{"compound": "trigonal Rh3Fe2Ge", "space_group": "P-3m1", "system": "using the Fe2Co3Ge cell parameters", "method": "MS2", "electronic density of states near the Fermi level (within about 0.4 eV) [states/eV per atom]": 0.698, "spin polarization ratio near the Fermi energy [%]": -55.73, "highest spin magnetic moment among all atomic sites [μ_B]": 2.934}
{"compound": "orthorhombic AlCsTe2", "space_group": "Immm", "system": "under an applied pressure of 4 GPa", "method": "HSE06", "lattice parameter a [Å]": 6.239, "b-axis length [Å]": 7.626, "unit-cell parameter c [Å]": 11.51, "D_calc [g/cm³]": 5.033, "average nearest-neighbor distance ⟨dNN⟩ [Å]": 2.825, "shortest bond length from Cs to its first coordination sphere [Å]": 3.571}